Computed values

Q: What does LAK on r²SCAN geometries give for an O atom (bonded to 2 In and 2 Ga; to 1 In and 2 Ga without the defect; 3.42 Å from the defect) at interstitial H (charge -1; as a hydroxyl; nearest metals Ga at 2.4 Å, In at 2.6 Å, Ga at 2.7 Å, Zn at 2.8 Å and In at 3.3 Å) in InGaZnO4 in the amorphous phase (remark: such values missed their lab check; a learned potential made the glass; it may ionize in a larger cell; metals trap two of the electrons, and in HSE06 such forms are almost never as stable as charge +1)?
A: The electric quadrupole coupling constant C_Q of the O-17 nucleus is -3.72 MHz.